Simulation summary

According to DFT (r2SCAN), rhombohedral NaAsTe₂ in R3m has an E_form of -0.4 eV per atom. At the BEEF-vdW level, rhombohedral CaPd₂Sn in R3̄m shows an E_form of -0.7 eV per atom.